Simulation summary

GGA-PBEsol predicts that SrMg₄Sc (space group F4̄3m, no. 216) (under uniaxial strain of +0.8% in the [110] direction) (remark: without LO-TO splitting) has a highest phonon wavenumber at q = 0 (without LO–TO splitting) of 321 1/cm.
PET-OMat-S (machine-learned potential) predicts that TaPt8 (space group I4/mmm) (+1.6% uniaxial strain along [100], other dimensions held) has a strain energy per atom of 4.327 meV atom⁻¹ and a σ (uniaxial, tension positive) of 5.354 GPa.
AM05 predicts that InGa₂AlAs₄ (space group R3m, no. 160) has a mean atomic volume of 24.2 Å^3/atom.
DD-PBE0 gives strontium hexafluorosilicate (SrSiF₆) (space group Fm3̄m, no. 225) a calculated direct gap E_g,dir of 13.81 eV.